We ran r2SCAN+rVV10 on the etch step *NH + HF(g) → F (on 1 Zr) + *NH-H (HF splitting its H-F bond; once the site has reacted with 1 HF) on clean ZrN(100) (A = 1.36 nm² per surface cell) (remark: not checked against measurements; a barrierless path may exist) and found that its activation barrier (from the adsorbed state) is 0.94 eV, its transition-state energy (relative to the separated reactants) is -0.40 eV and its reverse barrier is 1.82 eV.
When adsorbed SiH<sub>4</sub> on the mixed Ni/Si-terminated (111) surface of NiSi with an ethylcyclopentadienyl (EtCp) precoverage of 1.9 per nm² (lateral cell area: 1.54 nm²) is calculated with optB88-vdW//rev-vdW-DF2 (remark: the same calculation in rev-vdW-DF2 missed its lab check on clean surfaces; an adsorbed state may be short-lived; the clean surface's cell may differ in width), the change in adsorption energy from the clean surface (positive if weaker) is -0.07 eV.
When an O atom (bonded to 2 Ga and 1 Zn; 3.13 Å from the defect) at an O vacancy (charge +2; the missing O was bonded to 3 Ga and 1 Zn; nearest metals Zn at 2.3 Å, Ga at 2.4 Å, Ga at 2.5 Å, Ga at 2.6 Å and Ga at 3.2 Å) in gallium zinc oxide (amorphous, 5 Ga per 1 Zn) is calculated with DFT (r2SCAN) (remark: such values missed their lab check; a learned potential made the glass; includes a lasting rearrangement of the glass), the quadrupole coupling C_Q of ¹⁷O is 5.74 MHz and the field-gradient asymmetry η is 0.62.
We ran r2SCAN+rVV10 with HSE06 band edges on a P-on-Cd substitution in CdMg<sub>3</sub>Te<sub>4</sub> [P-43m] (atomically ordered alloy, growth limit most favourable to defect formation, phosphorus and cadmium chemical potentials of -0.01 and -0.94 eV, respectively, measured from the elements) (remark: the defect may not keep this charge in a larger cell; an unsure finite-size correction; not checked against measurements) and found that its formation energy with Fermi level at valence band top (charge +3) is 0.93 eV.
We ran DFT (r2SCAN) on the C–O complex (C<sub>As</sub>–O<sub>As</sub>) in zinc-blende aluminum arsenide (charge 0, Cs symmetry, local vibrational mode: the 4th highest of 12 found about its light atoms) (remark: further local modes may be missing) and found that its share of the mode's kinetic energy (on the defect's O) is 0.74, its share of the mode's kinetic energy (on an Al 1.93 Å from the defect's O) is 0.09, its share of the mode's kinetic energy (on an Al 1.94 Å from the defect's O, the higher in share of 2 such) is 0.05, its share of the mode's kinetic energy (on an Al 1.94 Å from the defect's O, the lower in share of 2 such) is 0.05 and its angle of the motion from a ⟨111⟩ direction (for the defect's O) is 18 degrees.
When an O atom (neighbours Ga at 1.91 Å (which has 4 O), In at 2.11 Å (5 O), In at 2.26 Å (6 O), In at 2.30 Å (6 O)) in amorphous multicomponent oxide with In, Ga and Zn cations in a mole ratio of 10:1:1 (defect-free, melt-quenched sample 6) is calculated with DFT (r2SCAN) (remark: not checked against measurements; a learned potential made the glass), the initial-state O 1s binding-energy shift (relative to its element's mean in the defect-free film) is 0.34 eV.
We ran r2SCAN+rVV10 on rev-vdW-DF2 geometries on an ordered monolayer of the phosphonic acid C6H6F9O3P (R-PO(OH)2 → RPO3H* + H*, R = 1H,1H,2H,2H-perfluorohexyl, H* on a surface anion) on bare anatase TiO<sub>2</sub>(101) slab (molecules packed at 3.45 per nm², 2 to a cell) (remark: not checked against measurements) and found that its reaction energy per molecule (from the uncoated surface and the gas, negative if favourable) is -2.89 eV.
When the As–S complex (As<sub>Si</sub>–S<sub>O</sub>) in alpha-quartz silica [P3<sub>2</sub>21] (charge 0, spin 1/2, about C1 symmetry, nucleus: O with 2 Si at 1.62 Å, 2.94 Å from the atom with the most spin) is calculated with DD-PBE0 on HSE06 geometries, the isotropic ¹⁷O hyperfine coupling a is -6.06 MHz, the axial ¹⁷O hyperfine coupling b (A∥ = a + 2b) is -1.49 MHz, the quadrupole coupling eQVzz/h of ¹⁷O is -5.75 MHz and the net spin on the atom (in its Voronoi cell) is 0.013 electrons.